tetragonal In1 N1 Sc1 Y2 (P4/mmm, #123); r2SCAN (remark: doubtful: the cell and its end members may not have kept one structure); energy of mixing from Sc3InN and Y3InN in the Pm-3m structure: 21.27 meV/atom